{"formula": "orthorhombic V7FeO12F4", "sg": "Amm2", "xc": "PBE+U", "net magnetic moment μ [Bohr magnetons per atom]": 0.62}
{"formula": "Ba4CoMoO8", "sg": "Cmmm", "xc": "PBE+U", "net magnetic moment μ [Bohr magnetons per atom]": 0.00}
{"formula": "monoclinic TiVO4", "sg": "P21/c", "case": "+1.5% (001) biaxial strain", "xc": "r2SCAN", "net magnetic moment μ [Bohr magnetons per atom]": 0.17}
{"formula": "KMnH3", "sg": "Pm-3m", "case": "on the lattice of RbMnH3", "xc": "PW91", "net magnetic moment μ [Bohr magnetons per atom]": 0.00}
{"formula": "MnSb2Se2Te2", "case": "isolated sheet", "xc": "PBE", "net magnetic moment μ [Bohr magnetons per atom]": 0.71}
{"formula": "rhombohedral CoB2GeO6", "sg": "R-3", "xc": "r2SCAN", "net magnetic moment μ [Bohr magnetons per atom]": 0.30}
{"formula": "monoclinic NaFe2S4", "sg": "P2/m", "xc": "PBE", "net magnetic moment μ [Bohr magnetons per atom]": 0.43}
{"formula": "Fe2CoAl", "sg": "P4/mmm", "xc": "PBE", "net magnetic moment μ [Bohr magnetons per atom]": 1.43}
{"formula": "cubic LiV2O4", "sg": "Fd-3m", "case": "ε_[001] = -1.5%, uniaxial", "xc": "SCAN", "net magnetic moment μ [Bohr magnetons per atom]": 0.43}
{"formula": "cubic Co2Ru2O7", "sg": "Fd-3m", "xc": "r2SCAN", "net magnetic moment μ [Bohr magnetons per atom]": 1.03}
{"formula": "EuH2", "sg": "Pnma", "case": "-1.5% biaxial strain in the (001) plane", "xc": "SCAN", "net magnetic moment μ [Bohr magnetons per atom]": 2.33}
{"formula": "NiO", "sg": "R-3m", "case": "+3% biaxial strain in the (0001) plane", "xc": "PBE+rVV10L+U", "net magnetic moment μ [Bohr magnetons per atom]": 0.00}
{"formula": "B2 NiMn", "sg": "Pm-3m", "case": "+3% shear deformation between [001] and [110]", "xc": "LDA", "net magnetic moment μ [Bohr magnetons per atom]": 2.05}
{"formula": "orthorhombic TiTaCo2Al8", "sg": "Imm2", "case": "+2% (001) biaxial strain", "xc": "PBEsol", "net magnetic moment μ [Bohr magnetons per atom]": 0.04}
{"formula": "rhombohedral ordered EuGa0.5Al1.5", "sg": "R-3m", "xc": "LDA", "net magnetic moment μ [Bohr magnetons per atom]": 2.30}
{"formula": "orthorhombic MnFePtPd", "sg": "Pmmm", "xc": "PBEsol", "net magnetic moment μ [Bohr magnetons per atom]": 0.00}